DFT results

We ran PBEsol ΔSCF on r2SCAN+rVV10 geometries on a Sb atom (in C8H23OSb2Si2; bonded to O and Sb, and to O of the surface) of the adsorbed product of the step O-Sb(OEt)2* + Sb(SiMe3)3 → O-Sb(OEt)(Sb(SiMe3)2)* + SiMe3(OEt) (earlier: Sb(OEt)3 binds at O-H and loses OEt as EtOH) on α-cristobalite SiO2(101) with 4.9 single silanols per nm² (coverage 0.61 per nm²) (remark: not checked against measurements; the product may have lower forms; less sure, as electrons probably drifted into a level that the hole pulls down) and found that its core-level Sb 3d5/2 binding-energy shift (relative to Sb bonded to 3 O in gaseous Sb(OEt)3) is -0.40 eV.